DFT results

| compound | system | functional | remark | result |
|---|---|---|---|---|
| bond-switch-generated a-SiO2 of normal density | reaction Si-O + NH3 → Si-NH2 + H-O of one molecule with one Si-O bond, averaged over 3 representative bonds | r²SCAN on r²SCAN+rVV10 geometries | barely checked against measurements; the glass is a bond-switching model; probably about 0.2 eV too low, to judge by coupled cluster on molecules; at some sites the attacked bond doesn't fully break; at some sites it includes the molecule's move from another atom, where it may react more easily | activation energy E_a from the lowest-energy pre-reaction state at the bond 2.08 eV |
| Si(110), with one H on each top Si atom | etch step (*Si)(*SiH)2SiH + MeOH(g) → (*Si)(*SiH)2Si(OCH3) + H2(g) (MeOH replacing H), 1.25 nm² cell | r²SCAN+rVV10 | this method missed its lab check on barriers | activation barrier relative to the adsorbed reactants 1.53 eV; transition-state energy relative to the separated reactants 1.31 eV; E_a,rev (from adsorbed products) 2.04 eV; ΔE_overall (maximum of later-state minus earlier-state energy, incl. desorption) 1.53 eV |